DFT results

r2SCAN gives DyWC2 (space group Pnma, no. 62) a Dy 5d projected DOS at the Fermi level (states/eV per Dy atom) of 0.27, a W 5d projected DOS at the Fermi level (states/eV per W atom) of 0.48 and a C 2p projected DOS at the Fermi level (states/eV per C atom) of 0.15.

r2SCAN gives CrCo2Ni6 (space group Fmmm, no. 69) a Cr 3d projected DOS at the Fermi level (states/eV per Cr atom) of 0.68, a Co 3d projected DOS at the Fermi level (states/eV per Co atom) of 0.92 and a Ni 3d projected DOS at the Fermi level (states/eV per Ni atom) of 0.66.

r2SCAN predicts that Sc4ZnC2S (space group P-6m2) has a Sc 3d projected DOS at the Fermi level (states/eV per Sc atom) of 0.28, a Zn 3d projected DOS at the Fermi level (states/eV per Zn atom) of 0.004, a C 2p projected DOS at the Fermi level (states/eV per C atom) of 0.016 and a S 3p projected DOS at the Fermi level (states/eV per S atom) of 0.011.

r2SCAN gives Mg2ZnAl3 (space group R-3m, no. 166) a Zn 3d projected DOS at the Fermi level (states/eV per Zn atom) of 0.018 and an Al 3p projected DOS at the Fermi level (states/eV per Al atom) of 0.39.

r2SCAN gives HfTi5Zn6 (space group Immm) a Hf 5d projected DOS at the Fermi level (states/eV per Hf atom) of 0.26, a Ti 3d projected DOS at the Fermi level (states/eV per Ti atom) of 0.51 and a Zn 3d projected DOS at the Fermi level (states/eV per Zn atom) of 0.007.

r2SCAN gives La3Mg11 (space group Immm, no. 71) a La 5d projected DOS at the Fermi level (states/eV per La atom) of 1.58 and a La 4f projected DOS at the Fermi level (states/eV per La atom) of 0.090.

r2SCAN gives TiMoAl6 (space group P4/mmm, no. 123) a Ti 3d projected DOS at the Fermi level (states/eV per Ti atom) of 0.83, a Mo 4d projected DOS at the Fermi level (states/eV per Mo atom) of 0.35 and an Al 3p projected DOS at the Fermi level (states/eV per Al atom) of 0.083.

r2SCAN predicts that NdAuSn (space group P6_3/mmc, no. 194) has a Nd 5d projected DOS at the Fermi level (states/eV per Nd atom) of 0.72, an Au 5d projected DOS at the Fermi level (states/eV per Au atom) of 0.067, a Sn 5s projected DOS at the Fermi level (states/eV per Sn atom) of 0.010 and a Sn 5p projected DOS at the Fermi level (states/eV per Sn atom) of 0.13.